DFT results

| formula | symmetry | system | method | remark | E_form [eV] |
|---|---|---|---|---|---|
| ZrNbCN | Pmm2, orthorhombic | point defect V_Zr⁰ (next to 2 C and 4 N), 32-atom simulation cell, with respect to the elemental phases | MS1 | doubtful: it includes the strain energy of another functional's geometry | 3.9 |
| Zr6GaBi2 | P-62m, hexagonal | point defect V_Zr⁰ (12-fold site), 27-atom simulation cell, with respect to the elemental phases | PET-OMAD-S (machine-learned potential) | - | 2.0 |
| PtAu7 | Fm-3m | neutral Au vacancy (next to 12 Au), 32-atom cell, Pt-rich | SOGGA11 | doubtful: it includes the strain energy of another functional's geometry | 0.6 |
| YAu5 | F-43m, cubic | point defect V_Y⁰, in the yttrium-rich limit, using a cell of 24 atoms | DFT (r2SCAN) | - | 3.5 |
| ZrTi3Te8 | - | point defect V_Te⁰ (next to 2 Ti and 1 Zr) in a sheet, 36-atom simulation cell, with respect to the elemental phases | DFT (r2SCAN) | - | 1.9 |
| CuGeF6 | P-1, triclinic | point defect V_F⁰ (site 2 of 3), 32-atom simulation cell, with respect to the elemental phases | SOGGA11 | doubtful: it includes the strain energy of another functional's geometry | 2.0 |
| GeSi7C2 | R3m | neutral C interstitial, 30-atom cell, from the pure elements | DFT (r2SCAN) | - | 2.4 |
| Au4AgCu2Sn5 | P3m1, trigonal | point defect V_Sn⁰ (site 4 of 5), 36-atom simulation cell, with respect to the elemental phases | DFT (r2SCAN) | doubtful | 0.9 |
| HfRh2Ga | I4/mmm, tetragonal | point defect V_Ga⁰, 32-atom simulation cell, with respect to the elemental phases | hybrid DFT (HSE06) | doubtful: it includes the strain energy of another functional's geometry | 3.0 |
| GaAlS3 | - | neutral S vacancy (next to 3 Al and 1 Ga) in a sheet, 20-atom cell, from the pure elements | r2SCAN+D3(BJ) | doubtful: it includes the strain energy of another functional's geometry | 2.9 |
| Fe2Pt3Ni3 | Pmmm | neutral Ni-on-Fe antisite, 32-atom cell, from the pure elements | DFT (PBEsol) | - | 0.3 |
| Pb4Cd3SnSe8 | Pm, monoclinic | point defect Sn_i⁰, 32-atom simulation cell, with respect to the elemental phases | DFT (r2SCAN) | doubtful: a label or description may not fit the structure that was computed | 2.2 |